Computed values

| crystal | symmetry | functional | remark | result |
|---|---|---|---|---|
| YScTa2O8 | C2 | MACE-MPA-0 (machine-learned potential) | - | GH 56.39 GPa; modulus of elasticity (Hill average) 151.0 GPa |
| K4SnO4 | #215 | PBEsol | - | GH 3.01 GPa; modulus of elasticity (Hill average) 8.77 GPa; C11 45.11 GPa; C12 26.76 GPa; C44 1.10 GPa |
| SnSiO4 | F-43m | MACE-MPA-0 (machine-learned potential) | - | GH 25.42 GPa; modulus of elasticity (Hill average) 70.34 GPa; C11 117.0 GPa; C12 92.67 GPa; C44 41.38 GPa; Voigt-Reuss-Hill Poisson ratio ν_VRH 0.384 |
| YTiO3 | #221 | PET-OMat-S (machine-learned potential) | - | GH 45.13 GPa; modulus of elasticity (Hill average) 124.9 GPa; C11 332.3 GPa; C12 102.6 GPa; C44 21.27 GPa; Voigt-Reuss-Hill Poisson ratio ν_VRH 0.384 |
| pyrochroite MnH2O2 | #164 | r²SCAN+rVV10 | not the ground state | GH 36.93 GPa; modulus of elasticity (Hill average) 92.75 GPa; C11 151.9 GPa; C12 60.93 GPa; C13 27.77 GPa; C33 77.73 GPa |
| HgLi5 | P-6m2 | PET-OMAD-S (machine-learned potential) | - | GH 5.50 GPa; modulus of elasticity (Hill average) 15.00 GPa; C11 25.62 GPa; C12 19.72 GPa; C13 10.03 GPa; C33 33.99 GPa |
| PtPdNi2Ge4 | #6 | MACE-MPA-0 (machine-learned potential) | - | GH 48.32 GPa; modulus of elasticity (Hill average) 128.3 GPa |
| Au2BrF | #109 | r²SCAN+D3(BJ)-ATM | - | GH 5.28 GPa; modulus of elasticity (Hill average) 14.80 GPa; C11 33.04 GPa; C12 13.19 GPa; C13 24.27 GPa |
| La2Co2AlAs | P4mm | PET-OMat-S (machine-learned potential) | - | GH 24.17 GPa; modulus of elasticity (Hill average) 62.82 GPa; C11 114.7 GPa; C12 39.31 GPa; C13 35.89 GPa; C33 53.71 GPa |
| K2Ba3Sr3 | R3m | SevenNet-0 (machine-learned potential) | - | GH 5.36 GPa; modulus of elasticity (Hill average) 14.50 GPa; C11 29.28 GPa; C12 13.07 GPa; C13 8.51 GPa; C33 29.03 GPa |
| VMoGeSi3 | #38 | PET-OMat-S (machine-learned potential) | - | GH 132.1 GPa; modulus of elasticity (Hill average) 315.8 GPa; Voigt-Reuss-Hill Poisson ratio ν_VRH 0.195; polycrystalline longitudinal sound velocity 7.537 km s⁻¹; polycrystalline transverse sound velocity 4.640 km s⁻¹; θD from elastic constants 637.0 K |
| CoAu2Cu | #12 | SevenNet-0 (machine-learned potential) | - | GH 17.53 GPa; modulus of elasticity (Hill average) 50.47 GPa |